First-principles data

Q: What does r²SCAN+rVV10 give for a surface Ti atom (bonded to 5 O, and to I of the adsorbate; 0.8 Å below the adsorbate-free surface's top heavy atom) beside reacted SiH2I2 (split into H2ISi (on O and Ti) and I (on Ti)) on TiO2(101) (anatase, clean surface) (surface concentration Γ = 0.86 nm⁻²) (remark: other products may be lower)?
A: The shortest bond length Ti-O is 1.81 Å, the longest bond length Ti-O is 2.06 Å and the bond length Ti-I (to the adsorbate) is 3.22 Å.